DFT results

formula; symmetry; case; method; remark; result; experimental value
low quartz (SiO2); -; (0001) face, t_film = 5.4 Å; DFT-r2SCAN; -; ionization potential 8.59 eV; SiO2 (amorphous): ionisation energy 9.4 eV
W3MoO12; P4; neutral W vacancy (site 2 of 3), 32-atom cell; DFT-PBE; -; "mean outward shift of the defect site's first shell of neighbours 0.053 Å; largest shift of a host atom 0.233 Å"; -
Sn2Co; -; (101) surface slab, ca. 8 Å thick, outermost tin exchanged for scandium; DFT (LDA); -; density of states within about 0.2 eV of the Fermi level 0.772 states/eV per atom; -
MoNbS2Se2; P-6m2; neutral molybdenum on the niobium site, 24-atom simulation cell, with respect to the elemental phases; rev-vdW-DF2; doubtful: it includes the strain energy of another functional's geometry; formation energy 0.51 eV; -
HfZr2N3; P21/m; -; DFT-PBE; -; formation energy -1.76 eV/atom; -
Ti2CN; R-3m; (11-20) surface, 4.5 Å film; DFT-PBEsol; -; calculated band gap 0.00 eV; -
C11b WSi2(001) surface; -; t_film = 15.7 Å; DFT-PBE; -; density of states within about 0.2 eV of the Fermi level 0.392 states/eV per atom; -
ordered Si0.5Ge0.5; P1; neutral silicon monovacancy (site 3 of 6), calculated in a cell of 24 atoms; DFT-PBE; doubtful: the cell, or its vacuum, may be too small for this result; calculated gap between filled and empty levels 0.040 eV; -